Calculated properties

[r²SCAN] polar orthorhombic (Pca21) HfO2 with Mg on 3.12% of the cation sites and compensating vacancies on 1.56% of the O sites, (111) film at 0% biaxial strain, one quasi-random Hf31MgO63 cell, uniform polarization reversal with the polar and spacer layers swapping roles (remark: not checked against measurements; another path to the same state is lower): energy barrier to polarisation reversal, ΔEb = 65.3 meV per formula unit
[ωB97M-V//ωB97X-D3(BJ)] electron-impact ion-pair formation from gas-phase W(CO)2(PH3) producing W(CO)2⁻ and PH3⁺ (remark: not checked against measurements; spin-contaminated): minimum energy thermochemically required for the reaction at 0 K = 10.14 eV
[rev-vdW-DF2] reaction Ti(NH3)(Cp)* → Ti(NH3)* + (Cp)* on N/Ti-terminated TiN(100): transition-state Ti–C bond length for the bond being broken = 3.70 Å, ν_imag of the transition state (magnitude, slab frozen) = 82 cm⁻¹, Q_ads^TS (Bader, net) = -0.03 e, ΔE_ZPE‡ for the forward reaction = -0.05 eV
[PBE0-D3(BJ)//ωB97X-D3(BJ)] gas-phase dissociation 2-C5F8 → CF3CF2CCCF2 + F, parent molecule: octafluoro-2-pentyne (remark: not checked against measurements): BDE at 0 K = 4.61 eV
[r2SCAN with HSE06 band edges] quartz-type germania, titanium interstitial, in the growth that favours it most, with chemical potentials relative to the elements of -4.72 eV for Ti (remark: a lower state may be missing; an unsure finite-size correction; not checked against measurements): defect formation energy of the +4 charge state for EF at the valence band edge = -7.63 eV, defect formation energy of the +3 charge state for EF at the valence band edge = -5.93 eV
[PBEsol] ruthenium on Al sites in the RuAl(110) / Ti-terminated TiN(111) coincidence interface, one antisite atom per 1.64 nm², matched at 13:21 surface cells, rotated by 11.3°, TiN strained by 1.7% and -1.2% (remark: the same calculation in r2SCAN missed its lab check; an idealized interface, with no sites tried inside the TiN; the conductor would break within itself first): per-antisite change in the ideal work of separation (Rice–Wang), TiN fracture surface, negative if embrittling = 2.30 eV
[r²SCAN] Ru2Si (Pnma), silicon-site oxygen: point-defect relaxation volume from a 192-site supercell calculation = -2.3 Å3, distance from the point-defect atom to the closest ruthenium atom = 2.06 Å, off-centre displacement of the O defect atom from its site = 0.61 Å, Bader charge on the O point-defect atom = -0.93 e
[r²SCAN] In2O3 in the amorphous state, In atom (bonded to 6 O; 3.24 Å from the defect) at interstitial H (charge -1; as a hydroxyl; nearest metals In at 2.6 Å, In at 2.7 Å, In at 3.0 Å, In at 3.2 Å and In at 3.2 Å) (remark: not checked against measurements; a learned potential made the glass; it may ionize in a larger cell; metals trap two of the electrons, and in HSE06 such forms are almost never as stable as charge +1; includes a lasting rearrangement of the glass; without the cell's charged background, about 0.2 eV higher per unit of positive charge; with the core hole its sign may differ): initial-state ΔBE(In 1s) vs. the In mean in the defect-free film = -0.10 eV, In 1s BE shift (initial state only, same atom, defective minus pristine) = 0.05 eV